Task: estimate the DFT (r2SCAN) result for an As dopant on an O site in ordered PbZr0.5Ti0.5O3 [R3m, No. 160] (occupying Wyckoff position 9b, surrounded by 1 zirconium, 1 titanium and 1 lead atoms at 2.19 Å on average).
Answer: Q_Bader(As), q = +5 1.39 e, Q_Bader(As), q = +3 0.73 e and Q_Bader(As), q = -1 -1.12 e

Task: estimate the DFT (r2SCAN) result for an interstitial As atom in α-quartz germanium(IV) oxide.
Answer: Q_Bader(As), q = +5 2.82 e, Q_Bader(As), q = +3 1.87 e, Q_Bader(As), q = +1 1.83 e and Q_Bader(As), q = -1 0.57 e

Q: What does r2SCAN+rVV10 give for an interstitial As atom in 3R-moly disulfide?
A: The Q_Bader(As), q = +3 is 1.07 e, the Q_Bader(As), q = +2 is 0.91 e and the Q_Bader(As), q = -1 is 0.11 e.

Q: What does DFT (r2SCAN) give for interstitial As in ZnInGaO4 [R3m]?
A: The Q_Bader(As), q = +3 is 1.72 e and the Q_Bader(As), q = +1 is 0.76 e.

Task: estimate the r2SCAN+rVV10 result for a neutral As atom on N's site in GaN(0001)-(2×2):H with N adatoms (1.05 nm² surface cell).
Answer: Bader charge of the As atom (in an adatom's place) -0.39 e, Bader charge of the As atom (in the second atomic layer) -0.83 e, Bader charge of the As atom (in the fourth atomic layer) -1.00 e and Bader charge of the As atom (in the sixth atomic layer) -1.02 e

Task: estimate the DFT (r2SCAN) result for an As dopant on a Sc site in C-type scandium sesquioxide (Wyckoff 8a site, 6-fold coordinated by O, mean neighbour distance 2.12 Å).
Answer: Q_Bader(As), q = +2 2.85 e and Q_Bader(As), q = 0 1.76 e

Q: What does DFT (r2SCAN) give for As on Si's site in 4H-SiC [P63mc] (on the 2a site with 4 C neighbours at a mean 1.88 Å)?
A: The Q_Bader(As), q = +1 is 1.41 e.

Q: What does DFT (r2SCAN) give for an As dopant on a Ti site in anatase titanium(IV) oxide [I41/amd, No. 141]?
A: The Q_Bader(As), q = +1 is 2.93 e.